crystal	system	theory	remark	(+/0) defect level above the top of the valence band [eV]
3C-SiC	Sn atom occupying a C lattice site (Sn<sub>C</sub>)	G₀W₀@r2SCAN + r2SCAN relaxation energies	not converged with the cell's size; not checked against measurements	1.05